| Formula | Space group | Theory | Remark | Energy of formation [eV/atom] |
|---|---|---|---|---|
| HfMg₃Sc₄ | P4/mmm, #123 | r2SCAN | - | -0.03 |
| HfTa2VC3 | R3m | r2SCAN | - | -0.70 |
| Ca₃Mg₂Se₆Sr | C2, #5 | PBEsol | - | -1.75 |
| BaGe₃Zn | I4mm, #107 | PBEsol | - | -0.38 |
| La6Cu2SiGeSe14 | P3 | r2SCAN | - | -1.67 |
| AuInN₂Zr₄ | P6̄m2, #187 | PBEsol | - | -1.21 |
| SrCaS4 | P2/c | PBEsol | - | -1.41 |
| Sb₂SiZr | Amm2, #38 | r2SCAN | - | -0.42 |
| As₅Au₃In₂ | R3m, #160 | MACE-MPA-0 (machine-learned potential) | - | 0.09 |
| Cu₄K₄SSe₃ | Imm2, #44 | LDA | doubtful: it includes the strain energy of another functional's geometry | -0.70 |
| BeCu2SnSe3S | P1 | SevenNet-0 (machine-learned potential) | - | -0.44 |
| Ba2PdGe | Amm2 | PBEsol | - | -0.59 |